We ran PBE on WOs₂ [Cmcm, No. 63] and found that its magnetic moment per atom is 0.00 μB/atom.